First-principles data

| compound | symmetry | case | functional | remark | substitution energy [eV] |
|---|---|---|---|---|---|
| KClF6 | R-3 | S substituting for Cl, 1 in 4 | r2SCAN | doubtful: the cell's symmetry or starting geometry may have kept it from a lower structure | -5.96 |
| MnFe3N4 | I-42m | Cu substituting for Mn, 1 in 4 | PBEsol | - | 1.67 |
| Ti₃IrRhIn₃ | P3 | substitutional platinum impurity at the rhodium site (Pt_Rh), 1 in 6 | TM | doubtful: it includes the strain energy of another functional's geometry | -0.23 |
| NiAg₂CuO₄ | P2/m | substitutional platinum impurity at the nickel site (Pt_Ni), 1 in 4 | r2SCAN | doubtful: the cell isn't fully relaxed | 0.80 |
| NbMo₂CrN₄ | P3m1 | substitutional boron impurity at the nitrogen site (B_N) (next to 6 Mo), 1 in 16 | LDA | doubtful: it includes the strain energy of another functional's geometry | 1.00 |
| cubic KTaO₃ | - | substitutional chlorine impurity at the oxygen site (Cl_O), 1 in 24 | PBEsol | doubtful | 3.96 |
| ordered RbSbS₀.₅Se₁.₅ | P1 | substitutional chlorine impurity at the selenium site (Cl_Se) (site 2 of 3), 1 in 12 | HSE06 | - | -0.44 |
| InAl₅As₄Sb₂ | P3m1 | substitutional tin impurity at the aluminum site (Sn_Al) (site 4 of 5), 1 in 20 | MACE-MPA-0 (machine-learned potential) | - | 0.91 |
| TiCrC₂ | P6₃/mmc | substitutional nitrogen impurity at the carbon site (N_C), 1 in 16 | r2SCAN | - | -1.29 |
| Zn₂In₂S₅ | R3m | substitutional gallium impurity at the zinc site (Ga_Zn) (site 1 of 2), 1 in 8 | LDA | doubtful: it includes the strain energy of another functional's geometry | 1.27 |
| rhombohedral perovskite LaCuO₃ | - | substitutional silver impurity at the copper site (Ag_Cu), 1 in 8 | HSE06 | doubtful: it includes the strain energy of another functional's geometry | 1.95 |
| RhSn₂ | I4/mcm | substitutional niobium impurity at the rhodium site (Nb_Rh), 1 in 8 | HSE06 | - | 1.63 |
| KEuSiS4 | P21/m | Al substituting for Si, 1 in 4 | HSE06 | doubtful: it includes the strain energy of another functional's geometry | -0.04 |
| NbNiSi | P4/nmm | substitutional germanium impurity at the silicon site (Ge_Si), 1 in 8 | r2SCAN | - | 0.73 |
| Mg₄RhAg | P4/mmm | substitutional copper impurity at the silver site (Cu_Ag), 1 in 4 | r2SCAN | doubtful | 0.32 |
| beta-NaFeO2-type MgSiN₂ | - | substitutional vanadium impurity at the silicon site, 1 in 8 | LDA | doubtful: it includes the strain energy of another functional's geometry | 2.18 |
| NbRh₄Al₅ | P4/mmm | substitutional hafnium impurity at the niobium site (Hf_Nb), 1 in 4 | MACE-MPA-0 (machine-learned potential) | - | -0.29 |
| ordered Mg₀.₂₅Cd₀.₇₅Se₀.₂₅Te₀.₇₅ | Amm2 | substitutional bromine impurity at the selenium site (Br_Se), 1 in 4 | PBEsol | - | 0.56 |
| CuAu-ordered CuInS₂ | - | substitutional molybdenum impurity at the indium site (Mo_In), 1 in 8 | SevenNet-0+D3(BJ) (machine-learned potential) | - | 0.88 |
| TaNbCAs | P-3m1 | Si substituting for As, 1 in 8 | PBEsol | - | 0.38 |
| Mg2GaAl3O8 | R3m | F substituting for O (next to 3 Al and 1 Mg), 1 in 32 | PBEsol | - | 1.50 |
| cubic antiperovskite Ca3GeO | Pm-3m | Se substituting for O, 1 in 8 | WC | doubtful: it includes the strain energy of another functional's geometry | 5.11 |
| HgZn₅S₆ | P3m1 | substitutional bismuth impurity at the sulfur site (Bi_S) (site 5 of 6), 1 in 24 | PBEsol | - | 3.42 |
| RbF₂ | I4/mmm | substitutional strontium impurity at the rubidium site (Sr_Rb), 1 in 8 | HSE06 | doubtful: it includes the strain energy of another functional's geometry | -6.40 |